{"compound": "BaLi2I4", "space_group": "Cccm", "method": "r²SCAN+rVV10", "calculated density [g/cc]": 4.25, "E_compound − E_competing phases [meV per atom]": 25, "atomization energy per atom [eV/atom]": 3.27}
{"compound": "moly disilicide", "space_group": "Fddd", "method": "DFT (r2SCAN)", "calculated density [g/cc]": 6.33, "E_compound − E_competing phases [meV per atom]": 87, "atomization energy per atom [eV/atom]": 5.37, "density of states at the Fermi level [per eV per atom]": 0.11, "experiment": "MoSi2 (C11, tetragonal, I4/mmm): density 6.24 g/cm³ (X-ray)"}